Task: estimate the r²SCAN result for O_i in a-In-Zn-O (In:Zn = 1:3) (charge 0, as a peroxide ion, with O bonded to Zn at 1.98 Å, Zn at 2.04 Å, Zn at 2.42 Å, and O bonded to Zn at 1.98 Å, Zn at 2.04 Å) (remark: a learned potential made the glass).
Answer: O–O bond length 1.502 Å, harmonic frequency of the defect's highest localized mode with the host clamped 841 cm⁻¹ and average net Bader charge on that O -0.71 e

Q: What does r²SCAN give for an interstitially incorporated O2 molecule in amorphous-phase InGaZnO4 (charge -1, as a superoxide ion, with O bonded to no metal, and O bonded to Ga at 2.04 Å, In at 2.23 Å) (remark: a learned potential made the glass)?
A: The O–O bond length is 1.327 Å, the harmonic frequency of the defect's highest localized mode with the host clamped is 1151 cm⁻¹ and the average net Bader charge on that O is -0.38 e.

Task: estimate the r²SCAN result for an interstitially incorporated O2 molecule in amorphous indium-zinc oxide (In:Zn molar ratio of 1:2) (charge -2, as a peroxide ion, with O bonded to Zn at 1.95 Å, Zn at 2.03 Å, Zn at 2.50 Å, and O bonded to In at 2.20 Å, In at 2.22 Å, Zn at 2.48 Å) (remark: a learned potential made the glass).
Answer: O–O bond length 1.489 Å, harmonic frequency of the defect's highest localized mode with the host clamped 857 cm⁻¹ and average net Bader charge on that O -0.71 e

Task: estimate the r²SCAN result for an interstitial O2 in amorphous InGaZnO_x (In:Ga:Zn = 1:1:4) (charge 0, as a triplet O2 molecule, with O bonded to Zn at 2.41 Å, and O bonded to Zn at 2.22 Å) (remark: a learned potential made the glass).
Answer: O–O bond length 1.228 Å, harmonic frequency of the defect's highest localized mode with the host clamped 1406 cm⁻¹ and average net Bader charge on that O -0.12 e

Q: What does r²SCAN give for interstitial O in amorphous In-Ga-Zn oxide (In:Ga:Zn = 10:1:1) (charge 0, as a peroxide ion, with O bonded to In at 2.13 Å, In at 2.20 Å, and O bonded to In at 2.14 Å, In at 2.29 Å, In at 2.47 Å) (remark: a learned potential made the glass)?
A: The O–O bond length is 1.463 Å, the harmonic frequency of the defect's highest localized mode with the host clamped is 925 cm⁻¹ and the average net Bader charge on that O is -0.70 e.

Task: estimate the r²SCAN result for an interstitially incorporated O2 molecule in amorphous indium-gallium oxide (In:Ga molar ratio of 2:1) (charge -1, as a superoxide ion, with O bonded to In at 2.23 Å, and O bonded to In at 2.25 Å) (remark: a learned potential made the glass).
Answer: O–O bond length 1.315 Å, harmonic frequency of the defect's highest localized mode with the host clamped 1204 cm⁻¹ and average net Bader charge on that O -0.38 e

Q: What does r²SCAN give for amorphous indium gallium zinc oxide (In:Ga:Zn = 2:1:3 in atomic ratio) with interstitial oxygen (charge 0, as a peroxide ion, with O bonded to In at 2.15 Å, In at 2.27 Å, and O bonded to Zn at 1.93 Å, Zn at 2.07 Å) (remark: a learned potential made the glass)?
A: The O–O bond length is 1.485 Å, the harmonic frequency of the defect's highest localized mode with the host clamped is 876 cm⁻¹ and the average net Bader charge on that O is -0.70 e.

Q: What does r²SCAN give for a peroxide O-O bond arising from self-trapping of holes (net charge +2) in amorphous In-Ga-Zn-O with [In]:[Ga]:[Zn] = 2:1:2 (charge +2, as a peroxide ion, with O bonded to Zn at 1.94 Å, Zn at 2.06 Å, Zn at 2.48 Å, and O bonded to Zn at 2.02 Å, Ga at 2.17 Å, Zn at 2.25 Å, Zn at 2.48 Å) (remark: a learned potential made the glass; the holes would rather be in the valence band)?
A: The O–O bond length is 1.519 Å, the harmonic frequency of the defect's highest localized mode with the host clamped is 782 cm⁻¹ and the average net Bader charge on that O is -0.72 e.

Task: estimate the r²SCAN result for an interstitial O2 molecule in amorphous In-Ga-Zn oxide (In:Ga:Zn = 1:4:1) (charge 0, as a triplet O2 molecule, with O bonded to no metal, and O bonded to no metal) (remark: a learned potential made the glass).
Answer: O–O bond length 1.209 Å, harmonic frequency of the defect's highest localized mode with the host clamped 1560 cm⁻¹ and average net Bader charge on that O -0.05 e

Q: What does r²SCAN give for an interstitially incorporated O2 molecule in amorphous gallium-zinc oxide (Ga:Zn molar ratio of 5:1) (charge 0, as a triplet O2 molecule, with O bonded to Zn at 2.46 Å, and O bonded to no metal) (remark: a learned potential made the glass)?
A: The O–O bond length is 1.207 Å, the harmonic frequency of the defect's highest localized mode with the host clamped is 1556 cm⁻¹ and the average net Bader charge on that O is -0.06 e.

Q: What does r²SCAN give for a peroxide O-O bond arising from self-trapping of holes (net charge +2) in amorphous In-Ga-Zn-O with [In]:[Ga]:[Zn] = 1:1:2 (charge +2, as a peroxide ion, with O bonded to Zn at 1.96 Å, Zn at 2.09 Å, In at 2.22 Å, and O bonded to Zn at 2.09 Å, In at 2.22 Å) (remark: a learned potential made the glass; the holes would rather be in the valence band)?
A: The O–O bond length is 1.537 Å, the harmonic frequency of the defect's highest localized mode with the host clamped is 787 cm⁻¹ and the average net Bader charge on that O is -0.73 e.

Q: What does r²SCAN give for amorphous indium gallium zinc oxide (In:Ga:Zn = 5:1:3 in atomic ratio) with interstitial oxygen (charge 0, as a peroxide ion, with O bonded to Zn at 1.97 Å, In at 2.35 Å, and O bonded to In at 2.11 Å, In at 2.16 Å) (remark: a learned potential made the glass)?
A: The O–O bond length is 1.476 Å, the harmonic frequency of the defect's highest localized mode with the host clamped is 884 cm⁻¹ and the average net Bader charge on that O is -0.71 e.

Q: What does r²SCAN give for an interstitially incorporated O2 molecule in amorphous indium-gallium oxide (In:Ga molar ratio of 1:5) (q = 0, O2 (triplet), no M–O bonds (M = metal)) (remark: a learned potential made the glass)?
A: The O–O bond length is 1.206 Å, the harmonic frequency of the defect's highest localized mode with the host clamped is 1582 cm⁻¹ and the average net Bader charge on that O is -0.04 e.

Q: What does r²SCAN give for an interstitially incorporated O2 molecule in amorphous gallium-zinc oxide (Ga:Zn molar ratio of 2:1) (charge -1, as a superoxide ion, with O bonded to no metal, and O bonded to Zn at 2.02 Å, Zn at 2.10 Å) (remark: a learned potential made the glass)?
A: The O–O bond length is 1.326 Å, the harmonic frequency of the defect's highest localized mode with the host clamped is 1179 cm⁻¹ and the average net Bader charge on that O is -0.41 e.

Q: What does r²SCAN give for an interstitially incorporated O2 molecule in amorphous-phase Ga2O3 (q = 0, O2 (triplet), no M–O bonds (M = metal)) (remark: a learned potential made the glass)?
A: The O–O bond length is 1.216 Å, the harmonic frequency of the defect's highest localized mode with the host clamped is 1509 cm⁻¹ and the average net Bader charge on that O is -0.07 e.

Task: estimate the r²SCAN result for O_i in a-In-Zn-O (In:Zn = 2:1) (charge 0, as a peroxide ion, with O bonded to In at 2.18 Å, In at 2.28 Å, In at 2.38 Å, In at 2.59 Å, and O bonded to In at 2.23 Å, In at 2.33 Å, In at 2.49 Å) (remark: a learned potential made the glass).
Answer: O–O bond length 1.539 Å, harmonic frequency of the defect's highest localized mode with the host clamped 801 cm⁻¹ and average net Bader charge on that O -0.75 e

Task: estimate the r²SCAN result for an interstitially incorporated O2 molecule in amorphous indium-zinc oxide (In:Zn molar ratio of 5:1) (charge -1, as a superoxide ion, with O bonded to Zn at 2.06 Å, and O bonded to Zn at 2.09 Å, In at 2.37 Å) (remark: a learned potential made the glass).
Answer: O–O bond length 1.328 Å, harmonic frequency of the defect's highest localized mode with the host clamped 1164 cm⁻¹ and average net Bader charge on that O -0.40 e

Task: estimate the r²SCAN result for an interstitial O2 molecule in amorphous In-Ga-Zn oxide (In:Ga:Zn = 2:3:1) (charge -1, as a superoxide ion, with O bonded to Zn at 2.08 Å, and O bonded to Zn at 2.19 Å, In at 2.27 Å) (remark: a learned potential made the glass).
Answer: O–O bond length 1.313 Å, harmonic frequency of the defect's highest localized mode with the host clamped 1216 cm⁻¹ and average net Bader charge on that O -0.39 e

Task: estimate the r²SCAN result for a peroxide O-O bond arising from self-trapping of holes (net charge +2) in amorphous In-Ga-Zn-O with [In]:[Ga]:[Zn] = 1:3:6 (charge +2, as a peroxide ion, with O bonded to Ga at 1.91 Å, In at 2.14 Å, and O bonded to Zn at 1.92 Å, Zn at 2.25 Å) (remark: a learned potential made the glass; the holes would rather be in the valence band).
Answer: O–O bond length 1.492 Å, harmonic frequency of the defect's highest localized mode with the host clamped 840 cm⁻¹ and average net Bader charge on that O -0.69 e

Q: What does r²SCAN give for a peroxide O-O bond arising from self-trapping of holes (net charge +2) in amorphous In-Ga-Zn-O with [In]:[Ga]:[Zn] = 1:3:2 (charge +2, as a peroxide ion, with O bonded to Zn at 1.94 Å, Zn at 2.06 Å, and O bonded to Zn at 2.04 Å, Zn at 2.11 Å, In at 2.26 Å) (remark: a learned potential made the glass; the holes would rather be in the valence band)?
A: The O–O bond length is 1.533 Å, the harmonic frequency of the defect's highest localized mode with the host clamped is 784 cm⁻¹ and the average net Bader charge on that O is -0.71 e.

Q: What does r²SCAN give for holes self-trapped as a peroxide in the +2 charge state in amorphous indium gallium oxide (In:Ga atomic ratio 1:1) (charge +2, as a peroxide ion, with O bonded to Ga at 1.88 Å, and O bonded to Ga at 1.88 Å, In at 2.16 Å) (remark: a learned potential made the glass)?
A: The O–O bond length is 1.472 Å, the harmonic frequency of the defect's highest localized mode with the host clamped is 910 cm⁻¹ and the average net Bader charge on that O is -0.69 e.

Q: What does r²SCAN give for interstitial O in amorphous In-Ga-Zn oxide (In:Ga:Zn = 1:2:1) (charge 0, as a peroxide ion, with O bonded to Ga at 1.87 Å, Zn at 2.22 Å, and O bonded to Zn at 1.96 Å, In at 2.15 Å) (remark: a learned potential made the glass)?
A: The O–O bond length is 1.482 Å, the harmonic frequency of the defect's highest localized mode with the host clamped is 882 cm⁻¹ and the average net Bader charge on that O is -0.71 e.

Q: What does r²SCAN give for interstitial O in amorphous In-Ga-Zn oxide (In:Ga:Zn = 2:1:1) (charge 0, as a peroxide ion, with O bonded to In at 2.25 Å, In at 2.27 Å, In at 2.28 Å, and O bonded to In at 2.15 Å, In at 2.59 Å) (remark: a learned potential made the glass)?
A: The O–O bond length is 1.541 Å, the harmonic frequency of the defect's highest localized mode with the host clamped is 783 cm⁻¹ and the average net Bader charge on that O is -0.73 e.

Q: What does r²SCAN give for self-trapped holes (a peroxide at charge +2) in amorphous In-Zn oxide (In:Zn = 1:5) (charge +2, as a peroxide ion, with O bonded to Zn at 1.99 Å, Zn at 2.01 Å, and O bonded to Zn at 2.09 Å, Zn at 2.15 Å, In at 2.30 Å) (remark: a learned potential made the glass; the holes would rather be in the valence band)?
A: The O–O bond length is 1.511 Å, the harmonic frequency of the defect's highest localized mode with the host clamped is 819 cm⁻¹ and the average net Bader charge on that O is -0.71 e.